Ti3Se4 in C2/m, dilute Cu solute by DFT-r2SCAN (remark: it replaces Ti) -> heat of solution at saturation 0.51 eV, change of volume -3.5 Å³ per solute atom
NbAs (niobium arsenide) in I41md, isolated Ru impurity by DFT-r2SCAN (remark: it replaces Nb) -> heat of solution at saturation 1.38 eV, change of volume -3.9 Å³ per solute atom
TaB (tantalum monoboride) in Cmcm, isolated Co impurity by DFT-r2SCAN (remark: it replaces B) -> heat of solution at saturation 1.18 eV, change of volume 7.0 Å³ per solute atom
Sr2Cr3As2O2 in I4/mmm, isolated Al impurity by DFT-r2SCAN (remark: it replaces Cr) -> heat of solution at saturation 0.59 eV, change of volume -6.2 Å³ per solute atom
Fe-Mn-Al compound Fe2MnAl in I4mm, isolated Ba impurity by DFT-r2SCAN (remark: it replaces Al) -> heat of solution at saturation 5.21 eV, change of volume 20.9 Å³ per solute atom
Ca3Ag8 in Im-3m, dilute Y solute by DFT-r2SCAN (remark: it replaces Ca) -> heat of solution at saturation 0.38 eV, change of volume -3.0 Å³ per solute atom
ThSi2-type yttrium disilicide, isolated Sc impurity by DFT-r2SCAN (remark: it replaces Y) -> heat of solution at saturation 0.54 eV, change of volume -5.6 Å³ per solute atom
A15 trivanadium silicide in Pm-3n, isolated Mg impurity by DFT-r2SCAN (remark: it replaces V) -> heat of solution at saturation 1.42 eV, change of volume 4.6 Å³ per solute atom